In the lab, ZnS (F-43m) shows a formation enthalpy of -203 kJ/mol (zinc blende, 298 K). Calculations on zinc-blende ZnS (space group F-43m) with HSE yield a formation energy from the elements of -0.97 eV per atom. Calculations on Ge1 Na1 Nb1 O5 (space group P2₁/c, monoclinic) with r2SCAN+rVV10 yield a formation energy from the elements of -2.44 eV per atom. With r²SCAN, we obtain for Ba1 F6 Lu1 Na1 (space group I-4, tetragonal) a formation energy from the elements of -3.91 eV per atom. With r2SCAN+rVV10, we obtain for S1 Se1 Sn1 (space group P2₁/m, monoclinic) a formation energy from the elements of -0.48 eV per atom. With r²SCAN, we obtain for O6 Sb2 Te1 (space group P2₁, monoclinic) a formation energy from the elements of -1.28 eV per atom. Calculations on I2 Rb1 (space group P-1, triclinic) with rev-vdW-DF2 yield a formation energy from the elements of -1.00 eV per atom. Calculations on Li2 Pd1 Pt1 (space group P6₃/mmc, hexagonal) with r²SCAN yield a formation energy from the elements of -0.52 eV per atom. Calculations on C11 K1 N11 Pt5 (space group C2, monoclinic) with r²SCAN yield a formation energy from the elements of 0.12 eV per atom. Experimentally, Na1 Sb1 (P21/c) has a formation enthalpy of -0.343 eV/atom. With r²SCAN, we obtain for Na1 Sb1 (space group P4/mmm, tetragonal) a formation energy from the elements of -0.41 eV per atom. Calculations on Cs1 F2 Tl1 (space group C2/c, monoclinic) with r2SCAN+rVV10 yield a formation energy from the elements of -2.40 eV per atom. Calculations on Nb1 Sc1 Te4 (space group P-3m1, trigonal) with r2SCAN+rVV10 yield a formation energy from the elements of -0.78 eV per atom. Calculations on Cd1 Hg1 Mg1 (space group P4mm, tetragonal) with r²SCAN yield a formation energy from the elements of -0.11 eV per atom.